{"compound": "polar o-phase (Pca21) Hf0.5Zr0.5O2(001) with CoSi2(110) top and bottom contacts shorted together", "system": "8 cation planes thick, ordered alloy, fluorite-type CoSi2 strained to fit the film, abrupt single-domain model, polarization counted from cubic fluorite, planes counted from the interface that the polarization points away from", "method": "r2SCAN+rVV10", "remark": "not checked against measurements", "average Bader charge of the cations in cation plane 7 [e]": 2.66, "average Bader charge of the cations in cation plane 8 [e]": 2.38}
{"compound": "short-circuited capacitor of tetragonal P4mm KNbO3(001) with TiC(001) electrodes", "system": "17 cation planes thick, ending in KO, rock-salt TiC strained to fit the film, abrupt single-domain model, planes counted from the interface that the polarization points away from", "method": "r2SCAN+rVV10", "remark": "not checked against measurements; the electrode is strained by up to 8.1%", "average Bader charge of the cations in cation plane 7 [e]": 0.83, "average Bader charge of the cations in cation plane 8 [e]": 2.87, "average Bader charge of the cations in cation plane 9 [e]": 0.83, "average Bader charge of the cations in cation plane 10 [e]": 2.87, "average Bader charge of the cations in cation plane 11 [e]": 0.83, "average Bader charge of the cations in cation plane 12 [e]": 2.86}
{"compound": "tetragonal (P4mm) PbTiO3(001) sandwiched between short-circuited Ag(001) electrodes", "system": "17 cation planes thick, ending in TiO2, fcc Ag strained to fit the film, abrupt single-domain model, planes counted from the interface that the polarization points away from", "method": "r2SCAN+rVV10", "remark": "not checked against measurements; the electrode is strained by up to 5.0%", "average Bader charge of the cations in cation plane 7 [e]": 2.31, "average Bader charge of the cations in cation plane 8 [e]": 1.43, "average Bader charge of the cations in cation plane 9 [e]": 2.31, "average Bader charge of the cations in cation plane 10 [e]": 1.43, "average Bader charge of the cations in cation plane 11 [e]": 2.31, "average Bader charge of the cations in cation plane 12 [e]": 1.43}
{"compound": "wurtzite-phase Al0.67Sc0.33N(0001) layer between two aluminum (111) contacts held at the same potential", "system": "8 cation planes thick, ordered alloy with zigzag chains of the rarer cation, fcc Al strained to fit the film, abrupt single-domain model, with 1/3 O added for each outermost cation at its top interface, polarized away from the top interface, planes counted from the interface that the polarization points away from", "method": "r2SCAN+rVV10", "remark": "not checked against measurements; an electrode reconstructed", "average Bader charge of the cations in cation plane 7 [e]": 2.23, "average Bader charge of the cations in cation plane 8 [e]": 2.07}
{"compound": "a shorted capacitor of polar (Pca21) Hf0.5Zr0.5O2 (001) between W(110) electrodes", "system": "8 cation planes thick, ordered alloy, bcc W strained to fit the film, abrupt single-domain model, polarization counted from cubic fluorite, planes counted from the interface that the polarization points away from", "method": "r2SCAN+rVV10", "remark": "not checked against measurements", "average Bader charge of the cations in cation plane 7 [e]": 2.66, "average Bader charge of the cations in cation plane 8 [e]": 2.29}
{"compound": "MFM capacitor at V = 0 (film: Pca21 Hf0.5Zr0.5O2 (001), both electrodes: Mo (110))", "system": "8 cation planes thick, ordered alloy, bcc Mo strained to fit the film, abrupt single-domain model, polarization counted from cubic fluorite, with W in place of all the outermost cations and 1 O added for each outermost cation at its top interface, polarized away from the top interface, planes counted from the interface that the polarization points away from", "method": "r2SCAN+rVV10", "remark": "not checked against measurements; the film became distorted at an interface", "average Bader charge of the cations in cation plane 7 [e]": 2.66, "average Bader charge of the cations in cation plane 8 [e]": 2.30}
{"compound": "tetragonal (P4mm) BaTiO3(001) sandwiched between short-circuited Al(001) electrodes", "system": "17 cation planes thick, ending in BaO, fcc Al strained to fit the film, abrupt single-domain model, planes counted from the interface that the polarization points away from", "method": "r2SCAN+rVV10", "remark": "not checked against measurements; an electrode reconstructed", "average Bader charge of the cations in cation plane 7 [e]": 1.56, "average Bader charge of the cations in cation plane 8 [e]": 2.26, "average Bader charge of the cations in cation plane 9 [e]": 1.55, "average Bader charge of the cations in cation plane 10 [e]": 2.25, "average Bader charge of the cations in cation plane 11 [e]": 1.55, "average Bader charge of the cations in cation plane 12 [e]": 2.25}
{"compound": "MoN/o-Hf0.5Zr0.5O2/MoN stack in short circuit ((001)-oriented Pca2_1 film, N-terminated (0001) electrodes)", "system": "8 cation planes thick, ordered alloy, NiAs-type MoN strained to fit the film, abrupt single-domain model, polarization counted from cubic fluorite, planes counted from the interface that the polarization points away from", "method": "r2SCAN+rVV10", "remark": "not checked against measurements; the electrode is strained by up to 8.1%; an electrode reconstructed", "average Bader charge of the cations in cation plane 7 [e]": 2.66, "average Bader charge of the cations in cation plane 8 [e]": 2.60}